Computed values

HSE06 predicts that As₂S₃ [C2/m] has a computed minimum vertical band gap of 1.634 eV. In experiments on As2S3 (phase not stated), the smallest direct gap is 2.9 eV (single crystal, 10 K, strong direct-transition edge, optical absorption).